We ran Boltzmann equation in r²SCAN, with Y's mass set to 45 on InS$_6$Y$_3$ (R3) (temperature: 300, mass of: Y, mass: 45.0) and found that its relative coherence contribution to the lattice thermal conductivity at 300 K (BTE, r2SCAN, one element's mass changed) is 11.03 %, its four-phonon contribution to the total scattering rate of heat-carrying phonons at 300 K with one element's mass modified (BTE, r2SCAN) is 6.0 %, its mean free path Λ$_{50}$ at which the normalized cumulative κ$_{lat}$ reaches 0.5 (r²SCAN BTE, one element's mass modified, T = 300 K) is 40.9 nm, its κ$_L$ along a at 300 K (BTE, r2SCAN, one element's mass modified) is 2.55 W/m-K, its κ$_l$,b (300 K, BTE, r2SCAN, mass substitution on one element) is 2.55 W/m-K and its phonon thermal conductivity in the c direction at 300 K from the BTE with r2SCAN force constants and one element assigned a different mass is 2.84 W/m-K.

We ran Boltzmann equation in r²SCAN, with Ge's mass set to 28.1 on β-germanium nitride (temperature: 300, mass of: Ge, mass: 28.1) and found that its relative coherence contribution to the lattice thermal conductivity at 300 K (BTE, r2SCAN, one element's mass changed) is 0.33 %, its four-phonon contribution to the total scattering rate of heat-carrying phonons at 300 K with one element's mass modified (BTE, r2SCAN) is 5.8 %, its mean free path Λ$_{50}$ at which the normalized cumulative κ$_{lat}$ reaches 0.5 (r²SCAN BTE, one element's mass modified, T = 300 K) is 136.5 nm, its κ$_L$ along a at 300 K (BTE, r2SCAN, one element's mass modified) is 50.76 W/m-K, its κ$_l$,b (300 K, BTE, r2SCAN, mass substitution on one element) is 50.76 W/m-K and its phonon thermal conductivity in the c direction at 300 K from the BTE with r2SCAN force constants and one element assigned a different mass is 135.78 W/m-K.

We ran Boltzmann equation in r²SCAN, with Ba's mass set to 40 on Ba2NdAlO5 (P21) (temperature: 300, mass of: Ba, mass: 40.0) and found that its relative coherence contribution to the lattice thermal conductivity at 300 K (BTE, r2SCAN, one element's mass changed) is 53.00 %, its four-phonon contribution to the total scattering rate of heat-carrying phonons at 300 K with one element's mass modified (BTE, r2SCAN) is 20.0 %, its mean free path Λ$_{50}$ at which the normalized cumulative κ$_{lat}$ reaches 0.5 (r²SCAN BTE, one element's mass modified, T = 300 K) is 1.2 nm, its κ$_L$ along a at 300 K (BTE, r2SCAN, one element's mass modified) is 1.16 W/m-K, its κ$_l$,b (300 K, BTE, r2SCAN, mass substitution on one element) is 1.16 W/m-K and its phonon thermal conductivity in the c direction at 300 K from the BTE with r2SCAN force constants and one element assigned a different mass is 1.10 W/m-K.

When CaSc2O4 (Pnma) (temperature: 300, grain: 20, mass of: Sc, mass: 175.0) is calculated with Boltzmann equation in r²SCAN, with Sc's mass set to 175, the relative coherence contribution to the lattice thermal conductivity at 300 K (BTE, r2SCAN, one element's mass changed) is 6.57 %, the four-phonon contribution to the total scattering rate of heat-carrying phonons at 300 K with one element's mass modified (BTE, r2SCAN) is 6.2 %, the mean free path Λ$_{50}$ at which the normalized cumulative κ$_{lat}$ reaches 0.5 (r²SCAN BTE, one element's mass modified, T = 300 K) is 21.6 nm, the κ$_L$ along a at 300 K (BTE, r2SCAN, one element's mass modified) is 3.93 W/m-K, the κ$_l$,b (300 K, BTE, r2SCAN, mass substitution on one element) is 10.47 W/m-K and the phonon thermal conductivity in the c direction at 300 K from the BTE with r2SCAN force constants and one element assigned a different mass is 3.79 W/m-K.

When germanium disulfide (GeS$_2$) (P6$_3$mc) (temperature: 300, mass of: Ge, mass: 118.7) is calculated with Boltzmann equation in r²SCAN+rVV10, with Ge's mass set to 118.7, the relative coherence contribution to the lattice thermal conductivity at 300 K (BTE, r2SCAN, one element's mass changed) is 1.34 %, the four-phonon contribution to the total scattering rate of heat-carrying phonons at 300 K with one element's mass modified (BTE, r2SCAN) is 3.7 %, the mean free path Λ$_{50}$ at which the normalized cumulative κ$_{lat}$ reaches 0.5 (r²SCAN BTE, one element's mass modified, T = 300 K) is 56.4 nm, the κ$_L$ along a at 300 K (BTE, r2SCAN, one element's mass modified) is 11.39 W/m-K, the κ$_l$,b (300 K, BTE, r2SCAN, mass substitution on one element) is 11.39 W/m-K and the phonon thermal conductivity in the c direction at 300 K from the BTE with r2SCAN force constants and one element assigned a different mass is 1.72 W/m-K.

We ran Boltzmann equation in r²SCAN+rVV10, with Cd's mass set to 24.3 on chalcopyrite cadmium tin phosphide (I$\bar{4}$2d) (temperature: 300, mass of: Cd, mass: 24.3) and found that its relative coherence contribution to the lattice thermal conductivity at 300 K (BTE, r2SCAN, one element's mass changed) is 0.74 %, its four-phonon contribution to the total scattering rate of heat-carrying phonons at 300 K with one element's mass modified (BTE, r2SCAN) is 12.5 %, its mean free path Λ$_{50}$ at which the normalized cumulative κ$_{lat}$ reaches 0.5 (r²SCAN BTE, one element's mass modified, T = 300 K) is 262.8 nm, its κ$_L$ along a at 300 K (BTE, r2SCAN, one element's mass modified) is 18.77 W/m-K, its κ$_l$,b (300 K, BTE, r2SCAN, mass substitution on one element) is 18.77 W/m-K and its phonon thermal conductivity in the c direction at 300 K from the BTE with r2SCAN force constants and one element assigned a different mass is 19.82 W/m-K.

We ran Boltzmann equation in r²SCAN, with K's mass set to 133 on Hf$_5$K$_4$O$_{12}$ (P$\bar{3}$m1) (temperature: 300, mass of: K, mass: 133.0) and found that its relative coherence contribution to the lattice thermal conductivity at 300 K (BTE, r2SCAN, one element's mass changed) is 15.80 %, its four-phonon contribution to the total scattering rate of heat-carrying phonons at 300 K with one element's mass modified (BTE, r2SCAN) is 8.7 %, its mean free path Λ$_{50}$ at which the normalized cumulative κ$_{lat}$ reaches 0.5 (r²SCAN BTE, one element's mass modified, T = 300 K) is 19.2 nm, its κ$_L$ along a at 300 K (BTE, r2SCAN, one element's mass modified) is 3.69 W/m-K, its κ$_l$,b (300 K, BTE, r2SCAN, mass substitution on one element) is 3.69 W/m-K and its phonon thermal conductivity in the c direction at 300 K from the BTE with r2SCAN force constants and one element assigned a different mass is 2.20 W/m-K.

We ran Boltzmann equation in r²SCAN, with Si's mass set to 72.6 on Cu$_2$S$_3$SeSiZn (Cm) (temperature: 300, mass of: Si, mass: 72.6) and found that its relative coherence contribution to the lattice thermal conductivity at 300 K (BTE, r2SCAN, one element's mass changed) is 1.84 %, its four-phonon contribution to the total scattering rate of heat-carrying phonons at 300 K with one element's mass modified (BTE, r2SCAN) is 12.0 %, its mean free path Λ$_{50}$ at which the normalized cumulative κ$_{lat}$ reaches 0.5 (r²SCAN BTE, one element's mass modified, T = 300 K) is 170.0 nm, its κ$_L$ along a at 300 K (BTE, r2SCAN, one element's mass modified) is 7.81 W/m-K, its κ$_l$,b (300 K, BTE, r2SCAN, mass substitution on one element) is 6.90 W/m-K and its phonon thermal conductivity in the c direction at 300 K from the BTE with r2SCAN force constants and one element assigned a different mass is 6.79 W/m-K.

When zircon-type ZrSiO$_4$ (temperature: 300, grain: 20, mass of: Si, mass: 74.9) is calculated with Boltzmann equation in r²SCAN, with Si's mass set to 74.9, the relative coherence contribution to the lattice thermal conductivity at 300 K (BTE, r2SCAN, one element's mass changed) is 2.57 %, the four-phonon contribution to the total scattering rate of heat-carrying phonons at 300 K with one element's mass modified (BTE, r2SCAN) is 3.0 %, the mean free path Λ$_{50}$ at which the normalized cumulative κ$_{lat}$ reaches 0.5 (r²SCAN BTE, one element's mass modified, T = 300 K) is 47.1 nm, the κ$_L$ along a at 300 K (BTE, r2SCAN, one element's mass modified) is 18.71 W/m-K, the κ$_l$,b (300 K, BTE, r2SCAN, mass substitution on one element) is 18.71 W/m-K and the phonon thermal conductivity in the c direction at 300 K from the BTE with r2SCAN force constants and one element assigned a different mass is 24.62 W/m-K.

We ran Boltzmann equation in r²SCAN, with Zn's mass set to 9 on Be$_3$Te$_4$Zn (I$\bar{4}$2m) (temperature: 300, mass of: Zn, mass: 9.0) and found that its relative coherence contribution to the lattice thermal conductivity at 300 K (BTE, r2SCAN, one element's mass changed) is 0.38 %, its four-phonon contribution to the total scattering rate of heat-carrying phonons at 300 K with one element's mass modified (BTE, r2SCAN) is 9.5 %, its mean free path Λ$_{50}$ at which the normalized cumulative κ$_{lat}$ reaches 0.5 (r²SCAN BTE, one element's mass modified, T = 300 K) is 137.5 nm, its κ$_L$ along a at 300 K (BTE, r2SCAN, one element's mass modified) is 41.48 W/m-K, its κ$_l$,b (300 K, BTE, r2SCAN, mass substitution on one element) is 41.48 W/m-K and its phonon thermal conductivity in the c direction at 300 K from the BTE with r2SCAN force constants and one element assigned a different mass is 38.32 W/m-K.

We ran Boltzmann equation in r²SCAN, with Ag's mass set to 63.5 on Ag$_2$Te$_3$Zr (C2/m) (temperature: 300, mass of: Ag, mass: 63.5) and found that its relative coherence contribution to the lattice thermal conductivity at 300 K (BTE, r2SCAN, one element's mass changed) is 10.22 %, its four-phonon contribution to the total scattering rate of heat-carrying phonons at 300 K with one element's mass modified (BTE, r2SCAN) is 12.3 %, its mean free path Λ$_{50}$ at which the normalized cumulative κ$_{lat}$ reaches 0.5 (r²SCAN BTE, one element's mass modified, T = 300 K) is 48.9 nm, its κ$_L$ along a at 300 K (BTE, r2SCAN, one element's mass modified) is 1.09 W/m-K, its κ$_l$,b (300 K, BTE, r2SCAN, mass substitution on one element) is 1.55 W/m-K and its phonon thermal conductivity in the c direction at 300 K from the BTE with r2SCAN force constants and one element assigned a different mass is 0.92 W/m-K.

We ran Boltzmann equation in r²SCAN, with Ba's mass set to 28.1 on BaRh$_2$Si$_9$ (C2/c) (temperature: 300, mass of: Ba, mass: 28.1) and found that its relative coherence contribution to the lattice thermal conductivity at 300 K (BTE, r2SCAN, one element's mass changed) is 3.45 %, its four-phonon contribution to the total scattering rate of heat-carrying phonons at 300 K with one element's mass modified (BTE, r2SCAN) is 3.4 %, its mean free path Λ$_{50}$ at which the normalized cumulative κ$_{lat}$ reaches 0.5 (r²SCAN BTE, one element's mass modified, T = 300 K) is 78.1 nm, its κ$_L$ along a at 300 K (BTE, r2SCAN, one element's mass modified) is 8.01 W/m-K, its κ$_l$,b (300 K, BTE, r2SCAN, mass substitution on one element) is 5.15 W/m-K and its phonon thermal conductivity in the c direction at 300 K from the BTE with r2SCAN force constants and one element assigned a different mass is 9.17 W/m-K.

We ran Boltzmann equation in r²SCAN+rVV10, with Ga's mass set to 27 on BiGa$_2$P (I$\bar{4}$2d) (temperature: 300, mass of: Ga, mass: 27.0) and found that its relative coherence contribution to the lattice thermal conductivity at 300 K (BTE, r2SCAN, one element's mass changed) is 0.56 %, its four-phonon contribution to the total scattering rate of heat-carrying phonons at 300 K with one element's mass modified (BTE, r2SCAN) is 10.2 %, its mean free path Λ$_{50}$ at which the normalized cumulative κ$_{lat}$ reaches 0.5 (r²SCAN BTE, one element's mass modified, T = 300 K) is 705.1 nm, its κ$_L$ along a at 300 K (BTE, r2SCAN, one element's mass modified) is 19.60 W/m-K, its κ$_l$,b (300 K, BTE, r2SCAN, mass substitution on one element) is 19.60 W/m-K and its phonon thermal conductivity in the c direction at 300 K from the BTE with r2SCAN force constants and one element assigned a different mass is 16.38 W/m-K.

When CuO$_3$Ta (R$\bar{3}$c) (temperature: 300, mass of: Cu, mass: 6.9) is calculated with Boltzmann equation in r²SCAN, with Cu's mass set to 6.9, the relative coherence contribution to the lattice thermal conductivity at 300 K (BTE, r2SCAN, one element's mass changed) is 9.02 %, the four-phonon contribution to the total scattering rate of heat-carrying phonons at 300 K with one element's mass modified (BTE, r2SCAN) is 19.6 %, the mean free path Λ$_{50}$ at which the normalized cumulative κ$_{lat}$ reaches 0.5 (r²SCAN BTE, one element's mass modified, T = 300 K) is 10.7 nm, the κ$_L$ along a at 300 K (BTE, r2SCAN, one element's mass modified) is 6.44 W/m-K, the κ$_l$,b (300 K, BTE, r2SCAN, mass substitution on one element) is 6.44 W/m-K and the phonon thermal conductivity in the c direction at 300 K from the BTE with r2SCAN force constants and one element assigned a different mass is 7.33 W/m-K.

We ran Boltzmann equation in r²SCAN, with Ge's mass set to 118.7 on Ga$_2$GeTe (I$\bar{4}$2d) (temperature: 300, mass of: Ge, mass: 118.7) and found that its relative coherence contribution to the lattice thermal conductivity at 300 K (BTE, r2SCAN, one element's mass changed) is 1.00 %, its four-phonon contribution to the total scattering rate of heat-carrying phonons at 300 K with one element's mass modified (BTE, r2SCAN) is 10.0 %, its mean free path Λ$_{50}$ at which the normalized cumulative κ$_{lat}$ reaches 0.5 (r²SCAN BTE, one element's mass modified, T = 300 K) is 109.2 nm, its κ$_L$ along a at 300 K (BTE, r2SCAN, one element's mass modified) is 10.80 W/m-K, its κ$_l$,b (300 K, BTE, r2SCAN, mass substitution on one element) is 10.80 W/m-K and its phonon thermal conductivity in the c direction at 300 K from the BTE with r2SCAN force constants and one element assigned a different mass is 9.76 W/m-K.

We ran Boltzmann equation in r²SCAN, with Lu's mass set to 114.8 on lutetium sulfide (Lu$_2$S$_3$) (R$\bar{3}$c) (temperature: 300, mass of: Lu, mass: 114.8) and found that its relative coherence contribution to the lattice thermal conductivity at 300 K (BTE, r2SCAN, one element's mass changed) is 2.51 %, its four-phonon contribution to the total scattering rate of heat-carrying phonons at 300 K with one element's mass modified (BTE, r2SCAN) is 5.3 %, its mean free path Λ$_{50}$ at which the normalized cumulative κ$_{lat}$ reaches 0.5 (r²SCAN BTE, one element's mass modified, T = 300 K) is 100.2 nm, its κ$_L$ along a at 300 K (BTE, r2SCAN, one element's mass modified) is 6.56 W/m-K, its κ$_l$,b (300 K, BTE, r2SCAN, mass substitution on one element) is 6.56 W/m-K and its phonon thermal conductivity in the c direction at 300 K from the BTE with r2SCAN force constants and one element assigned a different mass is 8.13 W/m-K.